{"compound": "trigonal ZnSiSb₂", "space_group": "P3m1", "system": "[0001] axis strained uniaxially by +1.2%", "method": "SevenNet-0 (machine-learned potential)", "cell volume per atom [A^3/atom]": 28.6}
{"compound": "monoclinic ordered CoAuIn₁.₅Al₁.₅", "space_group": "Pm", "system": "biaxially strained by -2.4% in the (001) plane", "method": "MACE-MPA-0 (machine-learned potential)", "cell volume per atom [A^3/atom]": 17.5}
{"compound": "monoclinic ordered Sn₀.₅Ge₀.₅Si₂N₄", "space_group": "Pm", "system": "biaxially strained by -0.5% in the (001) plane", "method": "PBE", "cell volume per atom [A^3/atom]": 11.8}
{"compound": "hexagonal ordered K₀.₅Li₀.₅Te", "space_group": "P6₃/mmc", "method": "r2SCAN", "cell volume per atom [A^3/atom]": 35.2}
{"compound": "monoclinic CoFeB₂", "space_group": "P2₁/m", "method": "PET-OMat-S (machine-learned potential)", "cell volume per atom [A^3/atom]": 7.8}
{"compound": "trigonal Mg₆S₅Se", "space_group": "P3m1", "method": "SevenNet-0 (machine-learned potential)", "cell volume per atom [A^3/atom]": 23.7}
{"compound": "rhombohedral Al₃ScO₆", "space_group": "R3", "system": "[0001] axis strained uniaxially by +3.6%", "method": "MACE-MPA-0 (machine-learned potential)", "cell volume per atom [A^3/atom]": 9.7}
{"compound": "trigonal TaBGe₂", "space_group": "P3m1", "method": "r2SCAN", "cell volume per atom [A^3/atom]": 17.1}
{"compound": "orthorhombic ordered Cu₃Al₀.₅Ga₀.₅", "space_group": "Pmm2", "method": "PET-OMAD-S (machine-learned potential)", "cell volume per atom [A^3/atom]": 12.0}
{"compound": "monoclinic Fe₄BaKAs₄", "space_group": "C2/m", "system": "biaxially strained by +0.75% in the (100) plane", "method": "MACE-MPA-0 (machine-learned potential)", "cell volume per atom [A^3/atom]": 19.6}
{"compound": "monoclinic ordered CoNiSi₀.₅Ge₁.₅", "space_group": "Pm", "system": "biaxially strained by +1.6% in the (001) plane", "method": "SevenNet-l3i5 (machine-learned potential)", "cell volume per atom [A^3/atom]": 13.1}
{"compound": "tetragonal SnPb₂Se₃", "space_group": "I4/mmm", "system": "under 1 GPa pressure", "method": "PBEsol", "cell volume per atom [A^3/atom]": 27.1}